Simulation summary

| crystal | space group | method | density of states within about 0.2 eV of the Fermi level [states/eV per atom] |
|---|---|---|---|
| Nb2AsP | Imm2, orthorhombic | PBE | 0.189 |
| Ta2NbWC4 | P-6m2 | PBE | 0.656 |